Calculated properties

When a substrate-free layer, 1.69 nm thick, parallel to the (111) plane of PtAl in P2_13, cubic (24 atomic layers, unlike faces with the top one Pt-terminated and cut 0.87 Å above the next Al layer, 300 K, current along [1-21]) is calculated with r²SCAN (remark: not checked against measurements), the conductance per unit width in the ballistic limit (Fermi energy shifted by -0.2 eV) is 4.69 G₀/nm, the conductance per unit width in the ballistic limit (Fermi energy shifted by -0.1 eV) is 5.24 G₀/nm, the conductance per unit width in the ballistic limit (Fermi energy shifted by +0.1 eV) is 4.02 G₀/nm and the conductance per unit width in the ballistic limit (Fermi energy shifted by +0.2 eV) is 3.69 G₀/nm.
When a substrate-free layer, 1.73 nm thick, parallel to the (100) plane of Ir in Fm-3m, cubic (9 atomic layers, 300 K, current along [011]) is calculated with PBEsol on rescaled r²SCAN geometries (remark: not checked against measurements), the ballistic Landauer conductance per width is 36.0 G₀/nm, the specific ballistic conductance Gb/A is 1.61 ×10¹⁵ S/m², the (G_bal/A)/(G_bal/A)_bulk is 0.790 and the σ/σ_bulk (same constant τ) is 0.661.
When a substrate-free layer, 1.19 nm thick, parallel to the (10-10) plane of Os in P6_3/mmc, hexagonal (10 atomic layers, both faces Os-terminated and cut 0.79 Å above the next layer, 300 K, current along [0001]) is calculated with RPBE on rescaled r²SCAN geometries (remark: not checked against measurements; functionals differ widely on its moments), the ballistic Landauer conductance per width is 16.0 G₀/nm, the specific ballistic conductance Gb/A is 1.03 ×10¹⁵ S/m², the (G_bal/A)/(G_bal/A)_bulk is 0.731, the σ/σ_bulk (same constant τ) is 0.433 and the majority-spin fraction of the ballistic conductance is 52 %.
When a substrate-free layer, 1.24 nm thick, parallel to the (111) plane of Cu in Fm-3m, cubic (6 atomic layers, with 9 F atoms/nm² adsorbed in an ordered layer on the top face, 300 K, current along [1-21]) is calculated with PBEsol on rescaled r²SCAN geometries (remark: not checked against measurements), the conductance per unit width in the ballistic limit (Fermi energy shifted by -0.2 eV) is 14.6 G₀/nm, the conductance per unit width in the ballistic limit (Fermi energy shifted by -0.1 eV) is 15.2 G₀/nm, the conductance per unit width in the ballistic limit (Fermi energy shifted by +0.1 eV) is 15.5 G₀/nm and the conductance per unit width in the ballistic limit (Fermi energy shifted by +0.2 eV) is 15.9 G₀/nm.